First-principles data

crystal, symmetry, system, method, remark, result
TiTa5NiPt, Pmm2, -, EAM (force field), -, volume 17.3 Å³/atom
Tb2Gd2Fe3C6, R-3m, -, PBE+U, -, lattice constant a 5.532 Å; lattice constant c 21.69 Å
La2Se2HF, P-6m2, -, BLYP, -, volume 22.0 Å³/atom
UBiTe, P4/nmm, "(001)-plane biaxial strain: +3%, cell clamped out of plane", DFT-PBEsol, -, mean distance to the nearest neighbour 3.149 Å; shortest distance from Te to its first shell of neighbours 3.142 Å; longest distance from Te to its first shell of neighbours 3.236 Å
Au8Ag3, C2/m, -1.5% biaxial strain in the (001) plane, DFT (r2SCAN), -, longest distance from Ag to its first shell of neighbours 2.983 Å; strain normal to the (001) plane 2.361 %
MgHgZnTe3, Imm2, -, DFT (r2SCAN), -, volume 32.5 Å³/atom
ordered Sb0.5P0.5As2Al2, Imm2, at 6 gigapascals, DFT (r2SCAN), -, longest distance from Sb to its first shell of neighbours 2.740 Å; change in volume -7.483 %
TiNb2Ru4Al, R-3m, -, DFT-PBEsol, -, bulk modulus 248 GPa
Ba7Sb3N2, I4/mmm, at 3 gigapascals, PET-OMat-S (machine-learned potential), -, volume 33.8 Å³/atom
ReB3, R-3m, (0001) in-plane biaxial strain of +1.5%, SCAN+rVV10, -, volume 9.1 Å³/atom
Sn7S6Se, R-3, (11-20) in-plane biaxial strain of +0.75%, PET-MAD-S 1.6 (machine-learned potential), -, volume 25.5 Å³/atom
ordered Zr2Al0.5In0.5, Cm, -, DFT-PBEsol, -, formation energy -0.34 eV/atom
KCaNb2O6, Cmmm, -, HSEsol, -, density of states within about 0.2 eV of the Fermi level 0.137 states/eV per atom
Hf5Mn4Cu, P4/mmm, -, DFT (r2SCAN), -, density of states within about 0.2 eV of the Fermi level 0.869 states/eV per atom; spin polarisation near the Fermi level -45.45 %; largest spin moment on one atom 1.426 μB
Ag7Cu, I4/mmm, -, EAM (force field), without LO-TO splitting, highest zone-center phonon frequency 181 cm-1
La2AgAuO4, P-1, "+2% strain along [010], no Poisson relaxation", DFT (r2SCAN), doubtful, hole mass (harmonic mean over directions) 0.872 m_e
SrCa2MoN4, Pmn2_1, at 8 gigapascals, hybrid DFT (HSE06), -, density 4.664 g/cm³; mean distance to the nearest neighbour 2.053 Å; shortest distance from Sr to its first shell of neighbours 2.513 Å; longest distance from Sr to its first shell of neighbours 2.763 Å; change in volume -18.43 %
Sc2Rh4ZnPb, R-3m, -, r2SCAN+rVV10, -, formation energy -0.79 eV/atom
triclinic tetrathiafulvalene (C6H4S4), -, at 1 gigapascals, HSE06+D3(BJ), doubtful, mean electron effective mass 2.24 m_e
PtPd2Cu, P4/mmm, -, DFT-PBEsol, -, formation energy -0.08 eV/atom
Ni2In, Cmcm, uniaxial strain ∥ [100]: +3%, DFT (r2SCAN), -, lattice constant a 3.676 Å; lattice constant b 11.43 Å; lattice constant c 3.883 Å; density 9.455 g/cm³; mean distance to the nearest neighbour 2.565 Å; shortest distance from Ni to its first shell of neighbours 2.558 Å
ZnGa5, Cmmm, -, hybrid DFT (HSE06), -, computed band gap 0.00 eV
NbMoAl6, P4/mmm, -, MACE-MPA-0 (machine-learned potential), -, volume 15.0 Å³/atom
TiCo7, P-6m2, -, PET-OMat-S (machine-learned potential), -, lowest optical phonon at the zone centre (negative if imaginary) 115.0 cm⁻¹